Computed values

Q: What does r2SCAN give for an O atom (bonded to 3 In; to 3 In and 1 Zn without the defect; 3.84 Å from the defect) at interstitial H (charge -1; as a hydroxyl; nearest metals In at 2.4 Å, In at 2.7 Å, In at 2.7 Å, In at 2.8 Å and Zn at 2.8 Å) in non-crystalline In-Zn oxide of metal composition In:Zn = 2:1 (remark: such values missed their lab check; a learned potential made the glass; the structure isn't a minimum in HSE06; it may ionize in a larger cell; metals trap two of the electrons, and in HSE06 such forms are almost never as stable as charge +1)?
A: The C_Q(¹⁷O) is -4.46 MHz and the EFG asymmetry parameter η is 0.69.

Task: estimate the r2SCAN result for an O atom (bonded to 4 Zn; 2.96 Å from the defect) at interstitial H (charge +1; as a hydroxyl; nearest metals Zn at 2.3 Å, Zn at 2.5 Å, In at 2.8 Å, In at 2.8 Å and In at 3.0 Å) in amorphous In-Zn oxide (In:Zn = 1:3) (remark: such values missed their lab check; a learned potential made the glass; includes a lasting rearrangement of the glass).
Answer: C_Q(¹⁷O) -2.66 MHz and EFG asymmetry parameter η 0.71

Task: estimate the HSE06 on r2SCAN geometries result for an O atom (bonded to 1 In and 3 Zn; to 2 In and 2 Zn without the defect; 1.51 Å from the defect) at an O vacancy (charge +2; the missing O was bonded to 1 In and 3 Zn; nearest metals Zn at 1.9 Å, Zn at 2.3 Å, In at 2.3 Å, Zn at 2.6 Å and Zn at 2.9 Å) in non-crystalline In-Zn oxide of metal composition In:Zn = 1:2 (remark: such values missed their lab check; a learned potential made the glass; the sign means little, as η is near 1).
Answer: C_Q(¹⁷O) 3.22 MHz

Q: What does HSE06 on r2SCAN geometries give for an O atom (bonded to 3 In and 1 Ga; 3.01 Å from the defect) at interstitial H (charge +1; as a hydroxyl; nearest metals In at 2.6 Å, In at 2.6 Å, Ga at 2.6 Å, Ga at 2.7 Å and In at 3.0 Å) in In-Ga-Zn oxide (amorphous, 3:2:1 metal atomic ratio) (remark: such values missed their lab check; a learned potential made the glass)?
A: The C_Q(¹⁷O) is 3.29 MHz.

Task: estimate the r2SCAN result for an O atom (bonded to 2 In, 1 Ga and 1 Zn; 3.47 Å from the defect) at interstitial H (charge +1; as a hydroxyl; nearest metals Ga at 2.3 Å, In at 2.6 Å, In at 2.7 Å, In at 2.9 Å and In at 2.9 Å) in In-Ga-Zn oxide (amorphous, 2:3:1 metal atomic ratio) (remark: such values missed their lab check; a learned potential made the glass).
Answer: C_Q(¹⁷O) -2.51 MHz and EFG asymmetry parameter η 0.45

Q: What does HSE06 on r2SCAN geometries give for an O atom (bonded to 2 Ga and 1 Zn; 3.48 Å from the defect) at interstitial H (charge -1; as a hydroxyl; nearest metals In at 2.7 Å, In at 2.9 Å, Ga at 3.1 Å, Ga at 3.2 Å and In at 3.2 Å) in amorphous In-Ga-Zn oxide (In:Ga:Zn = 1:2:1) (remark: such values missed their lab check; a learned potential made the glass; metals trap two of the electrons, and in HSE06 such forms are almost never as stable as charge +1; includes a lasting rearrangement of the glass)?
A: The C_Q(¹⁷O) is 5.65 MHz.

Q: What does r2SCAN with semicore states give for an O atom (bonded to 3 In and 1 Ga at 2.00 to 2.32 Å) in In-Ga-Zn oxide (amorphous, 3:1:1 metal atomic ratio) (defect-free, quenched sample 6) (remark: such values missed their lab check; a learned potential made the glass)?
A: The C_Q(¹⁷O) is 2.37 MHz.

Q: What does HSE06 on r2SCAN geometries give for an O atom (bonded to 2 In and 1 Ga; 3.04 Å from the defect) at an O vacancy holding one H (charge -1; as H on metal; the missing O was bonded to 2 In and 2 Ga; nearest metals In at 1.9 Å, Ga at 1.9 Å, Ga at 2.1 Å, In at 2.6 Å and Ga at 3.5 Å) in non-crystalline In-Ga oxide of metal composition In:Ga = 2:1 (remark: such values missed their lab check; a learned potential made the glass; metals trap two of the electrons, and in HSE06 such forms are almost never as stable as charge +1)?
A: The C_Q(¹⁷O) is 5.23 MHz.